First-principles data

With HSE06, we obtain for the (101̄1) rhombohedral IrBi₆O₁₂ surface in #148 (terminated by a half layer of BiO, with a half layer of O, a half layer of O, a half layer of BiO and BiO beneath, from the bulk band edges) an ionization energy of 5.74 eV. With r²SCAN with HSE06 band edges, we obtain for C on Sb's site in Li3HoSb2 in P-3m1 (in the growth that favours it most) a formation energy with Fermi level in mid gap of 1.71 eV. Calculations on Ge vacancy in Mg2GeSiN4 in Pmn21 (in the growth that favours it most) with r²SCAN with HSE06 band edges yield a formation energy with Fermi level at valence band top (charge -3) of 14.60 eV and a formation energy with Fermi level at valence band top (charge -4) of 18.14 eV. With r²SCAN with HSE06 band edges, we obtain for O substituting for P in tetragonal CdP₂ (cadmium diphosphide) in #98 (Δμ at the growth limit of lowest defect ΔH_f) a formation energy with Fermi level at valence band top (charge +1) of 1.24 eV and a formation energy with Fermi level at valence band top (charge -1) of 3.62 eV.